Simulation summary

[DFT (r2SCAN)] Co2Nb3NiSi3 (P3m1): formation enthalpy = -0.3 eV/atom
[DFT (PBEsol)] BiFe2Pd9 (I4/mmm), at 5 GPa (remark: not the ground state): electronic density of states near the Fermi level (within about 0.4 eV) = 0.891 states/eV per atom, electron spin polarization in an energy window around EF = -46.17 %, maximum site-projected spin moment = 3.360 μB